Calculated properties

Q: What does r2SCAN with half a core hole give for an O atom (of a hydroxyl; neighbours Zn at 2.00 Å (which has 4 O), Zn at 2.06 Å (4 O), Zn at 2.11 Å (4 O); H at 0.987 Å; 0.99 Å from the defect) at interstitial H (charge +1; as a hydroxyl; nearest metals Zn at 2.4 Å, Zn at 2.4 Å, Zn at 2.7 Å, In at 2.8 Å and Ga at 2.9 Å) in low-density amorphous InGaZnO₄ (5.24 g/cm³) (1 eV broadening, energy scale calibrated to ZnO's measured peak) (remark: such values missed their lab check; a learned potential made the glass; includes a lasting rearrangement of the glass)?
A: The oxygen K-edge XAS onset (0.25 Mb cross-section threshold) is 533.89 eV, the center of gravity of the O K-edge absorption from 528 to 548 eV is 540.23 eV and the O K-edge NEXAFS peak energy (sole peak) is 540.7 eV.

Q: What does r2SCAN with HSE06 band edges give for Mn(Al) in B3 AlP (remark: less sure for a partly filled d or f shell; this method missed its lab check)?
A: The (+/0) donor level above the valence band is 0.44 eV, the (+/0) donor level below the conduction band is 1.84 eV, the (0/-) acceptor level above the valence band is 0.96 eV and the (0/-) acceptor level below the conduction band is 1.32 eV.

Q: What does r²SCAN give for B on Ga's site next to P on N's site in wurtzite GaN (space group P63mc) (charge 0, Cs symmetry, local vibrational mode: the 3rd highest of 7, mostly of atoms other than the defect's B, in a phonon gap) (remark: its lab check passed, but had no case like this)?
A: The harmonic frequency ω is 469 cm-1 and the harmonic LVM frequency for ¹⁰B instead of ¹¹B at the defect B site is 470 cm-1.

Task: estimate the rev-vdW-DF2 result for the band of the O-H stretch of weakly hydrogen-bonded OH bonded to Si (2 modes per cell) at the reacting site before the step O-HfCl3* + H2O2 → O-HfCl2(OOH)* + HCl (earlier: HfCl4 binds at O-H and loses Cl as HCl) on hydroxylated α-cristobalite SiO₂(101) (single silanols, 4.9 OH/nm²) (1.6 nm² cell) (remark: such values missed their lab check in r2SCAN+rVV10).
Answer: intensity-weighted centroid of the harmonic frequencies 3644 cm-1

Task: estimate the ωB97M-V//r2SCAN+rVV10 result for the reaction Zn* + 2 F* + 2 H2O(g) → Zn vacancy + Zn(OH)2(g) + 2 HF(g) at a top Zn atom (originally bonded to 5 F) on ZnF₂(110) (1.65 nm² cell) (remark: r2SCAN+rVV10 missed its lab check on which materials etch).
Answer: energy of the overall reaction per atom removed 4.49 eV

Task: estimate the harmonic transition-state theory on rev-vdW-DF2 result for the dissociation of adsorbed Al(CH₃)₂Cl into adsorbed Al(CH₃)₂ and Cl on Al/Co-terminated CoAl(110) with 14.3 preadsorbed Al atoms per nm² (0.91 nm² cell) (remark: this method missed its lab check on clean surfaces' barriers; it may split as it lands; further bonds break past the saddle).
Answer: log10(k1/s⁻¹), forward step, T = 200 °C 10.6, log10(k1/s⁻¹), forward step, T = 300 °C 11.0 and log10(k1/s⁻¹), forward step, T = 400 °C 11.3

Q: What does binary-encounter-Bethe (BEB) theory on G0W0 levels//ωB97X-D3(BJ) give for gaseous AlEtCl2 (name: dichloro(ethyl)aluminium) (remark: not checked against measurements)?
A: The E(σ_max) for electron-impact ionization is 68 eV.

Task: estimate the ωB97M-V/C-PCM//B3LYP-D4 result for the rupture of the Si–N bond of Si(NHSiH₃)(NH₂)₂-NHSiH₃ (a molecular model of silicon nitride) by the OH⁻ anion together with the N(CH₃)₄⁺ cation in water (3 further explicit waters, etchant at 1 mol/L, its parts already together, associative path) (remark: this method missed its lab check).
Answer: G_rel of the product complex (25 °C, reference: infinitely separated reactants) -32.0 kJ/mol